Simulation summary

[PBEsol] wurtzite GaN (P63mc), Ni on Ga's site, charge -1, 2 unpaired electrons (remark: from a small supercell, whose images affect the defect strongly): distance between Ni and its nearest N neighbour = 1.98 Å, distance from Ni to each of its 2nd to 3rd closest N neighbors = 1.99 Å, 4th shortest Ni–N interatomic distance = 1.99 Å